When Sb2AsP9 in P1 is calculated with rev-vdW-DF2, the V/N is 20.2 Å3/atom.